Relaxed structures from a DFT study of P at the coincidence interface of Ir(111) with N-terminated WC-type TaN(0001)

They can include metastable forms and reference structures, such as a clean host or a free molecule. Learned potentials proposed many of the starting structures, and made any amorphous part.

A slab (Ir92N52PTa39), relaxed in r2SCAN with the first 42 atoms held:
184
Lattice="10.8748 0 0 -5.4374 9.4178 0 0 0 33.91" pbc="T T F"
Ta 2.518 2.429 13.333
Ta 5.437 3.144 13.303
Ta 8.373 3.817 13.319
Ta 0.431 4.548 13.342
Ta 3.359 5.335 13.327
Ta 6.307 6.026 13.291
Ta -1.634 6.714 13.327
Ta -3.7 8.926 13.334
Ta 4.614 0.254 13.359
Ta 7.546 0.942 13.377
Ta -0.363 1.655 13.379
Ta 1.271 7.481 13.382
Ta 4.24 8.224 13.37
N 5.052 4.891 14.431
N -2.933 5.482 14.431
N 1.413 1.151 14.546
N 4.171 2.059 14.496
N 7.041 2.669 14.458
N -0.926 3.288 14.507
N 2.119 4.188 14.505
N -0.013 6.172 14.508
N 3.01 7.044 14.493
N 6.004 7.678 14.458
N -2.02 8.349 14.47
N 9.274 0.473 14.604
N 0.789 9.212 14.569
Ir 5.238 0.463 16.293
Ir -0.283 5.341 16.341
Ir 3.671 7.456 16.347
Ir 2.227 0.54 16.417
Ir 7.886 0.484 16.431
Ir 10.448 0.524 16.398
Ir 3.841 2.701 16.404
Ir 6.597 2.845 16.402
Ir -1.568 2.986 16.433
Ir 2.414 5.045 16.368
Ir 5.122 5.132 16.416
Ir -3.023 5.276 16.419
Ir 6.372 7.576 16.43
Ir -1.763 7.695 16.357
Ir 1.035 7.58 16.478
Ir 1.052 2.857 16.555
N 9.226 0.482 6.527
N 1.279 1.205 6.517
N 4.205 1.928 6.51
N 7.135 2.653 6.512
N -0.811 3.378 6.516
N 2.118 4.103 6.51
N 5.044 4.825 6.499
N -2.903 5.549 6.502
N 0.025 6.276 6.518
N 2.954 7.001 6.521
N 5.879 7.722 6.51
N -2.07 8.447 6.513
N 0.858 9.174 6.527
Ta 4.619 0.231 7.51
Ta 7.551 0.958 7.52
Ta -0.394 1.684 7.52
Ta 2.531 2.405 7.506
Ta 5.458 3.126 7.494
Ta 8.393 3.853 7.498
Ta 0.45 4.579 7.508
Ta 3.373 5.303 7.5
Ta 6.297 6.027 7.486
Ta -1.647 6.752 7.499
Ta 1.284 7.479 7.519
Ta 4.206 8.208 7.516
Ta -3.746 8.929 7.505
N 9.227 0.471 9.108
N 1.277 1.196 9.098
N 4.204 1.915 9.088
N 7.136 2.632 9.089
N -0.809 3.36 9.096
N 2.112 4.095 9.09
N 5.038 4.82 9.075
N -2.897 5.538 9.078
N 0.032 6.268 9.096
N 2.949 7.003 9.1
N 5.878 7.726 9.088
N -2.06 8.442 9.091
N 0.866 9.162 9.107
Ta 5.459 3.126 10.446
Ta 6.299 6.028 10.439
Ta 4.627 0.231 10.468
Ta 7.555 0.95 10.48
Ta -0.391 1.675 10.481
Ta 2.531 2.406 10.462
Ta 8.392 3.844 10.452
Ta 0.442 4.574 10.464
Ta 3.365 5.307 10.454
Ta -1.644 6.749 10.454
Ta 1.28 7.477 10.481
Ta 4.209 8.203 10.474
Ta -3.735 8.926 10.46
N 5.034 4.829 11.832
N -2.899 5.535 11.834
N 9.237 0.465 11.908
N 1.289 1.196 11.873
N 4.203 1.928 11.863
N 7.131 2.625 11.857
N -0.815 3.352 11.87
N 2.102 4.104 11.86
N 0.028 6.265 11.88
N 2.942 7.003 11.881
N 5.889 7.721 11.853
N -2.052 8.447 11.861
N 0.861 9.168 11.909
Ir 5.152 2.051 18.587
Ir 7.867 2.093 18.604
Ir 1.043 4.443 18.624
Ir 3.781 4.389 18.593
Ir 6.494 4.429 18.578
Ir -1.671 4.476 18.608
Ir 2.4 6.744 18.59
Ir -3.053 6.804 18.59
Ir -0.339 6.807 18.601
Ir 5.097 6.753 18.589
Ir -4.44 9.128 18.624
Ir -1.696 9.149 18.572
Ir 1.054 9.143 18.602
Ir 3.757 9.118 18.612
Ir -0.323 2.085 18.652
Ir 2.415 2.051 18.652
Ir 3.776 1.27 20.817
Ir 6.484 1.28 20.81
Ir 9.189 1.283 20.832
Ir 2.407 3.639 20.81
Ir 5.129 3.635 20.809
Ir 7.84 3.645 20.811
Ir -0.314 3.662 20.832
Ir -1.678 6.008 20.828
Ir 1.048 5.999 20.829
Ir 3.758 5.989 20.815
Ir 6.478 5.994 20.81
Ir -3.031 8.348 20.822
Ir 2.399 8.348 20.817
Ir 5.101 8.339 20.828
Ir -0.309 8.352 20.834
Ir 1.038 1.286 20.853
Ir 5.124 0.504 23.037
Ir 10.565 0.498 23.05
Ir 3.756 2.86 23.034
Ir 6.482 2.862 23.035
Ir 9.192 2.854 23.047
Ir 2.391 5.206 23.037
Ir 5.117 5.203 23.041
Ir 7.844 5.218 23.038
Ir 3.76 7.556 23.047
Ir 6.485 7.561 23.047
Ir 2.409 0.506 23.058
Ir 7.845 0.491 23.061
Ir 1.038 2.862 23.069
Ir -0.31 5.213 23.057
Ir -1.676 7.579 23.055
Ir 1.049 7.567 23.08
Ir -0.326 2.052 25.225
Ir 2.394 2.076 25.237
Ir 5.105 2.095 25.242
Ir -1.655 4.437 25.226
Ir 3.759 4.405 25.248
Ir -3.005 6.798 25.241
Ir 5.114 6.763 25.228
Ir -4.392 9.137 25.233
Ir 7.806 2.047 25.26
Ir 6.459 4.42 25.257
Ir 1.038 4.477 25.29
Ir -0.307 6.799 25.283
Ir 2.342 6.799 25.338
Ir -1.637 9.126 25.279
Ir 0.997 9.14 25.277
Ir 3.719 9.106 25.29
Ir 1.036 1.285 27.413
Ir 3.781 1.306 27.372
Ir 9.197 1.341 27.411
Ir 6.346 1.447 27.366
Ir -0.353 3.584 27.388
Ir 2.428 3.637 27.367
Ir 7.856 3.63 27.385
Ir 3.888 5.808 27.407
Ir -1.748 5.936 27.366
Ir 6.52 6.013 27.39
P 2.91 7.928 27.388
Ir -3.005 8.345 27.395
Ir 5.202 8.355 27.425

A slab (Ir93N52PTa39), relaxed in r2SCAN with the first 42 atoms held:
185
Lattice="10.8748 0 0 -5.4374 9.4178 0 0 0 33.91" pbc="T T F"
Ta 2.518 2.429 13.333
Ta 5.437 3.144 13.303
Ta 8.373 3.817 13.319
Ta 0.431 4.548 13.342
Ta 3.359 5.335 13.327
Ta 6.307 6.026 13.291
Ta -1.634 6.714 13.327
Ta -3.7 8.926 13.334
Ta 4.614 0.254 13.359
Ta 7.546 0.942 13.377
Ta -0.363 1.655 13.379
Ta 1.271 7.481 13.382
Ta 4.24 8.224 13.37
N 5.052 4.891 14.431
N -2.933 5.482 14.431
N 1.413 1.151 14.546
N 4.171 2.059 14.496
N 7.041 2.669 14.458
N -0.926 3.288 14.507
N 2.119 4.188 14.505
N -0.013 6.172 14.508
N 3.01 7.044 14.493
N 6.004 7.678 14.458
N -2.02 8.349 14.47
N 9.274 0.473 14.604
N 0.789 9.212 14.569
Ir 5.238 0.463 16.293
Ir -0.283 5.341 16.341
Ir 3.671 7.456 16.347
Ir 2.227 0.54 16.417
Ir 7.886 0.484 16.431
Ir 10.448 0.524 16.398
Ir 3.841 2.701 16.404
Ir 6.597 2.845 16.402
Ir -1.568 2.986 16.433
Ir 2.414 5.045 16.368
Ir 5.122 5.132 16.416
Ir -3.023 5.276 16.419
Ir 6.372 7.576 16.43
Ir -1.763 7.695 16.357
Ir 1.035 7.58 16.478
Ir 1.052 2.857 16.555
P 2.533 8.686 5.443
N 9.031 0.294 6.387
N 2.894 7.252 6.383
N 1.114 9.087 6.385
N 1.25 1.17 6.51
N 4.243 1.913 6.499
N 7.114 2.647 6.527
N -0.87 3.32 6.489
N 2.11 4.13 6.503
N 5.027 4.895 6.47
N -2.905 5.54 6.48
N 0.03 6.248 6.532
N 5.891 7.733 6.524
N -1.994 8.413 6.485
Ta 4.639 0.243 7.54
Ta -0.395 1.656 7.547
Ta 2.532 2.398 7.507
Ta 5.406 3.171 7.46
Ta 8.393 3.853 7.48
Ta 0.442 4.509 7.482
Ta 3.347 5.319 7.53
Ta 6.299 6.025 7.468
Ta -1.651 6.746 7.478
Ta -3.679 8.95 7.48
Ta 7.522 1.046 7.608
Ta 1.215 7.403 7.606
Ta 4.302 8.183 7.604
N 9.248 0.489 9.072
N 1.275 1.215 9.1
N 4.186 1.904 9.09
N 7.15 2.632 9.118
N -0.78 3.356 9.088
N 2.128 4.089 9.09
N 5.019 4.798 9.066
N -2.897 5.54 9.074
N 0.029 6.279 9.123
N 2.955 6.971 9.064
N 5.873 7.718 9.114
N -2.072 8.471 9.084
N 0.837 9.174 9.069
Ta 5.458 3.121 10.441
Ta 6.298 6.024 10.437
Ta 4.62 0.235 10.465
Ta 7.558 0.95 10.486
Ta -0.385 1.679 10.477
Ta 2.531 2.406 10.464
Ta 8.396 3.844 10.45
Ta 0.446 4.577 10.462
Ta 3.366 5.3 10.452
Ta -1.646 6.753 10.451
Ta 1.28 7.479 10.486
Ta 4.207 8.201 10.479
Ta -3.74 8.929 10.458
N 5.035 4.827 11.829
N -2.899 5.535 11.831
N 9.237 0.465 11.909
N 1.286 1.195 11.874
N 4.205 1.928 11.864
N 7.133 2.627 11.858
N -0.814 3.352 11.868
N 2.102 4.107 11.862
N 0.025 6.267 11.881
N 2.942 7.003 11.882
N 5.889 7.719 11.854
N -2.053 8.447 11.859
N 0.861 9.168 11.911
Ir 2.423 2.053 18.637
Ir 5.157 2.052 18.586
Ir 7.867 2.094 18.605
Ir 1.047 4.442 18.623
Ir 3.784 4.391 18.592
Ir 6.496 4.429 18.581
Ir -1.669 4.474 18.61
Ir 2.4 6.744 18.591
Ir -3.051 6.804 18.591
Ir -0.338 6.805 18.605
Ir 5.099 6.753 18.591
Ir -4.439 9.128 18.623
Ir -1.694 9.149 18.572
Ir 1.054 9.142 18.603
Ir 3.757 9.119 18.612
Ir -0.322 2.085 18.655
Ir 1.048 1.29 20.845
Ir 3.77 1.276 20.81
Ir 6.48 1.279 20.814
Ir 9.194 1.284 20.831
Ir 2.412 3.634 20.812
Ir 5.13 3.634 20.814
Ir 7.841 3.643 20.814
Ir -0.312 3.659 20.834
Ir -1.68 6.007 20.829
Ir 1.048 5.995 20.83
Ir 3.759 5.986 20.813
Ir 6.478 5.994 20.813
Ir -3.033 8.349 20.826
Ir 2.396 8.346 20.81
Ir 5.105 8.343 20.826
Ir -0.315 8.353 20.833
Ir 5.13 0.495 23.044
Ir 7.842 0.494 23.044
Ir 3.768 2.859 23.042
Ir 6.482 2.858 23.043
Ir 2.393 5.215 23.045
Ir 5.122 5.202 23.04
Ir 7.841 5.215 23.044
Ir 3.762 7.558 23.035
Ir 6.484 7.558 23.05
Ir 2.414 0.511 23.056
Ir 10.559 0.495 23.068
Ir 1.054 2.859 23.061
Ir 9.197 2.855 23.054
Ir -0.314 5.207 23.06
Ir -1.681 7.577 23.063
Ir 1.04 7.566 23.068
Ir -0.3 2.072 25.234
Ir 7.817 2.061 25.238
Ir -1.661 4.434 25.235
Ir -3.017 6.79 25.241
Ir 5.104 6.761 25.236
Ir -4.381 9.145 25.233
Ir 3.758 9.127 25.225
Ir 2.423 2.08 25.253
Ir 5.123 2.074 25.272
Ir 3.766 4.424 25.27
Ir 6.45 4.406 25.276
Ir 1.039 4.47 25.287
Ir -0.315 6.783 25.293
Ir 2.349 6.776 25.285
Ir -1.637 9.113 25.291
Ir 1.012 9.091 25.295
Ir 1.075 1.305 27.417
Ir 3.799 1.291 27.379
Ir 6.443 1.277 27.384
Ir 9.207 1.298 27.416
Ir -0.347 3.606 27.392
Ir 7.856 3.605 27.386
Ir 2.426 3.673 27.376
Ir -1.806 5.92 27.381
Ir 3.736 5.959 27.381
Ir 6.457 6.026 27.386
Ir -3.083 8.338 27.395
Ir 5.133 8.347 27.414
Ir 2.518 8.414 27.384

A slab (Ir93N52PTa39), relaxed in r2SCAN with the first 42 atoms held:
185
Lattice="10.8748 0 0 -5.4374 9.4178 0 0 0 33.91" pbc="T T F"
Ta 2.518 2.429 13.333
Ta 5.437 3.144 13.303
Ta 8.373 3.817 13.319
Ta 0.431 4.548 13.342
Ta 3.359 5.335 13.327
Ta 6.307 6.026 13.291
Ta -1.634 6.714 13.327
Ta -3.7 8.926 13.334
Ta 4.614 0.254 13.359
Ta 7.546 0.942 13.377
Ta -0.363 1.655 13.379
Ta 1.271 7.481 13.382
Ta 4.24 8.224 13.37
N 5.052 4.891 14.431
N -2.933 5.482 14.431
N 1.413 1.151 14.546
N 4.171 2.059 14.496
N 7.041 2.669 14.458
N -0.926 3.288 14.507
N 2.119 4.188 14.505
N -0.013 6.172 14.508
N 3.01 7.044 14.493
N 6.004 7.678 14.458
N -2.02 8.349 14.47
N 9.274 0.473 14.604
N 0.789 9.212 14.569
Ir 5.238 0.463 16.293
Ir -0.283 5.341 16.341
Ir 3.671 7.456 16.347
Ir 2.227 0.54 16.417
Ir 7.886 0.484 16.431
Ir 10.448 0.524 16.398
Ir 3.841 2.701 16.404
Ir 6.597 2.845 16.402
Ir -1.568 2.986 16.433
Ir 2.414 5.045 16.368
Ir 5.122 5.132 16.416
Ir -3.023 5.276 16.419
Ir 6.372 7.576 16.43
Ir -1.763 7.695 16.357
Ir 1.035 7.58 16.478
Ir 1.052 2.857 16.555
P 7.554 0.951 5.411
N 9.019 0.542 6.42
N 7.181 2.426 6.41
N 1.024 9.313 6.419
N 1.286 1.211 6.508
N 4.305 1.897 6.465
N -0.878 3.299 6.471
N 2.116 4.099 6.526
N 5.033 4.825 6.489
N -2.918 5.536 6.479
N 0.028 6.258 6.507
N 2.926 7.091 6.473
N 5.882 7.738 6.486
N -2.054 8.433 6.49
Ta 4.613 0.212 7.503
Ta -0.371 1.668 7.513
Ta 2.589 2.395 7.482
Ta 5.459 3.158 7.49
Ta 8.382 3.871 7.493
Ta 0.417 4.535 7.488
Ta 3.353 5.348 7.483
Ta 6.283 6.032 7.463
Ta -1.642 6.734 7.475
Ta 1.26 7.459 7.513
Ta 4.226 8.201 7.506
Ta -3.731 8.938 7.481
Ta 7.553 0.954 7.838
N 9.242 0.466 9.098
N 1.27 1.201 9.095
N 4.189 1.923 9.069
N 7.133 2.659 9.082
N -0.795 3.37 9.076
N 2.112 4.094 9.093
N 5.034 4.809 9.074
N -2.88 5.535 9.07
N 0.042 6.27 9.093
N 2.952 6.984 9.078
N 5.869 7.711 9.077
N -2.065 8.458 9.082
N 0.851 9.153 9.096
Ta 5.452 3.132 10.443
Ta 8.398 3.853 10.449
Ta 3.364 5.302 10.447
Ta 6.301 6.023 10.43
Ta -1.641 6.753 10.445
Ta 4.617 0.232 10.463
Ta 7.556 0.95 10.546
Ta -0.384 1.677 10.476
Ta 2.528 2.409 10.454
Ta 0.447 4.575 10.457
Ta 1.279 7.469 10.476
Ta 4.213 8.193 10.468
Ta -3.74 8.927 10.452
N 5.035 4.828 11.829
N -2.897 5.537 11.829
N 5.889 7.718 11.848
N 9.248 0.461 11.915
N 1.288 1.196 11.87
N 4.203 1.928 11.859
N 7.128 2.639 11.866
N -0.814 3.351 11.866
N 2.102 4.104 11.86
N 0.027 6.266 11.877
N 2.943 7.003 11.876
N -2.054 8.448 11.855
N 0.852 9.16 11.917
Ir 2.421 2.054 18.638
Ir 5.155 2.053 18.586
Ir 7.865 2.095 18.606
Ir 1.045 4.443 18.623
Ir 3.782 4.392 18.592
Ir 6.494 4.43 18.581
Ir -1.672 4.475 18.61
Ir 2.398 6.745 18.591
Ir -3.054 6.805 18.591
Ir -0.34 6.806 18.604
Ir 5.097 6.755 18.591
Ir -4.441 9.129 18.623
Ir 1.051 9.143 18.603
Ir 3.755 9.12 18.612
Ir -1.697 9.15 18.572
Ir -0.324 2.086 18.655
Ir 1.044 1.292 20.845
Ir 3.766 1.278 20.811
Ir 6.476 1.281 20.815
Ir 9.19 1.286 20.831
Ir 2.408 3.636 20.813
Ir 5.126 3.636 20.815
Ir 7.837 3.645 20.815
Ir -0.316 3.661 20.834
Ir -1.684 6.008 20.829
Ir 1.044 5.996 20.83
Ir 3.755 5.988 20.813
Ir 6.474 5.996 20.813
Ir 2.392 8.348 20.81
Ir 5.101 8.345 20.826
Ir -3.037 8.351 20.826
Ir -0.319 8.354 20.833
Ir 5.125 0.497 23.044
Ir 7.836 0.496 23.044
Ir 3.763 2.861 23.043
Ir 6.476 2.86 23.043
Ir 2.388 5.218 23.046
Ir 5.116 5.205 23.041
Ir 7.836 5.217 23.045
Ir 3.756 7.56 23.035
Ir 6.479 7.561 23.05
Ir 2.408 0.513 23.057
Ir 10.554 0.497 23.068
Ir 1.048 2.861 23.062
Ir 9.191 2.857 23.054
Ir -0.32 5.209 23.06
Ir -1.687 7.579 23.064
Ir 1.034 7.568 23.068
Ir -0.307 2.075 25.234
Ir 7.811 2.063 25.238
Ir -1.668 4.436 25.235
Ir -3.024 6.793 25.241
Ir 5.098 6.763 25.236
Ir -4.388 9.148 25.234
Ir 3.752 9.13 25.225
Ir 2.417 2.083 25.254
Ir 5.117 2.076 25.272
Ir 3.76 4.427 25.271
Ir 6.443 4.409 25.276
Ir 1.032 4.473 25.287
Ir -0.321 6.785 25.293
Ir 2.343 6.779 25.285
Ir -1.644 9.115 25.292
Ir 1.006 9.094 25.296
Ir 1.068 1.308 27.417
Ir 3.792 1.294 27.379
Ir 6.436 1.279 27.384
Ir 9.2 1.301 27.416
Ir -0.354 3.609 27.393
Ir 7.848 3.608 27.386
Ir 2.418 3.676 27.376
Ir -1.812 5.923 27.382
Ir 3.729 5.963 27.381
Ir 6.45 6.028 27.386
Ir -3.09 8.341 27.396
Ir 5.126 8.35 27.414
Ir 2.511 8.417 27.384
